DFT results

At the r2SCAN + T-matrix and Boltzmann transport level, the Hf<sub>C</sub> defect in 4H-silicon carbide (4H phase, hexagonal carbon site, charge state 0, Hf displaced on relaxation as in a vacancy-interstitial pair, averaged over crystal directions) (remark: this method missed its lab check; rough, as it's largely extrapolated to long waves) shows a phononic thermal conductivity at room temperature with 1 × 10²¹ defects per cubic centimetre of 27.9 W/mK.